Calculated properties

At the GGA-PBEsol level, MgHgS$_{2}$ (R3m, #160) shows a formation energy of -0.79 eV atom⁻¹.

At the GGA-PBEsol level, Ge5Sn (P-3m1) (remark: doubtful; metallic, and in good metals electrons carry most of the heat; the lattice part leaves out scattering by electrons, so may be too high) shows a phonon thermal conductivity along the c-axis at 300 K of 12.78 W/m·K.

According to PET-OMAD-S (machine-learned potential), Ga4B3P7 (R3m) has a C$_{44}$ of 55.93 GPa, a polycrystalline Poisson's ratio ν (Hill average) of 0.253, an estimated Vickers hardness (empirical correlation) of 9.260 GPa, a longitudinal acoustic velocity (polycrystalline average) of 6.925 km s⁻¹, a polycrystalline transverse sound velocity of 3.982 km s⁻¹ and an elastic Debye temperature θ$_{D}$ of 520.4 K.

According to MACE-MPA-0 (machine-learned potential), LuYInGa (P4mm, #99) (remark: doubtful: it relaxed to a cell whose proportions differ from the given one's by over 8%; without LO-TO splitting) has a top zone-centre optical mode of 132 cm^-1.

At the GGA-PBEsol level, Fe2Zn2Ge (P-3m1) shows an atomic volume of 14.0 Å³ per atom.

According to r²SCAN, Sc$_{3}$Hf$_{2}$ZrNi$_{6}$ (C2/m, #12) has a crystallographic density D$_{x}$ of 8.201 g/cm3, a mean nearest-neighbour distance of 2.714 Å, a lattice parameter a of 8.936 Å, a lattice parameter b of 6.316 Å, a lattice constant c of 7.102 Å and an angle between the a and c axes of the conventional cell of 109.1 degrees.

At the HISS level, SrYF$_{5}$ (P$\bar{1}$, #2) shows a theoretical lowest direct bandgap of 8.883 eV.

At the v2-sregTM level, VWS3Se (P3m1) shows a DOS near E$_{F}$ (about ±0.2 eV) of 0.173 states/eV per atom, a spin polarisation near the Fermi level of -53.61 % and a largest atomic spin magnetic moment of 0.856 μB.

According to DFT-LDA, Ag$_{2}$HgZrS$_{2}$TeSe (P1, #1) (remark: doubtful: it includes the strain energy of another functional's geometry) has a formation energy of -0.47 eV atom⁻¹.

At the HSE level, MgZrO$_{3}$ (magnesium zirconate) (R$\bar{3}$, #148) (at the lattice parameters of MgTiO$_{3}$) shows a theoretical electronic band gap of 6.24 eV.

According to r²SCAN, Li$_{2}$Tl$_{2}$STe$_{3}$ (C2, #5) has a formation energy of -0.60 eV atom⁻¹.

At the vdW-DF2 level, K2AuF (R-3m) shows a C$_{13}$ of 17.39 GPa, a C$_{33}$ of 37.35 GPa, a C$_{44}$ of 16.10 GPa, a polycrystalline Poisson's ratio ν (Hill average) of 0.312, a longitudinal acoustic velocity (polycrystalline average) of 2.764 km s⁻¹ and a polycrystalline transverse sound velocity of 1.445 km s⁻¹.

At the GGA-PBEsol level, NaCaCdAs (F$\bar{4}$3m, #216) shows an atomic volume of 23.5 Å³ per atom.

At the r²SCAN level, BaCrO$_{3}$ (Pm$\bar{3}$m, #221) (at the lattice parameters of BaMoO$_{3}$) (remark: without LO-TO splitting) shows a top zone-centre optical mode of 414 cm^-1.

According to HSE, V$_{2}$Sn (I4/mmm, #139) (-2% isotropic strain within the (100) plane) has a theoretical electronic band gap of 0.00 eV.

At the r²SCAN level, alpha-rhombohedral boron (+1.2% isotropic strain within the (0001) plane) shows a lowest optical phonon frequency at Γ (imaginary shown as negative) of 484.0 cm^-1, a mean electronic dielectric constant ε$_{∞}$ of 8.989, a directionally averaged long-wavelength refractive index of 2.998 and a linear birefringence (e-ray index minus o-ray index) of -0.433. In the lab, unstrained B (beta-rhombohedral, R-3m) shows an electronic permittivity of 8.4 (polycrystal, short-wavelength side of the 21 um absorption band). In the lab, unstrained B (phase not stated) shows a refractive index of 3.38 (polycrystal, at 650 nm, about 1000 ppm impurities, mainly carbon).